Computed values

r2SCAN+rVV10 run on InGaZnO4 (amorphous, bare surface), surface O atom (bonded to Ga, Zn and In; 2.1 Å below the surface's top heavy atom) (remark: one small patch, and a learned potential made the glass) finished: bond length O-Ga = 1.83 Å, bond length O-Zn = 1.90 Å, bond length O-In = 2.16 Å